First-principles data

Q: What does PBEsol give for Ga2AlN3 (P63mc)?
A: The enthalpy of formation is -0.92 eV per atom.

Q: What does PBE+D3(BJ) give for TiMoS2Te2 (P3m1)?
A: The enthalpy of formation is -0.75 eV per atom.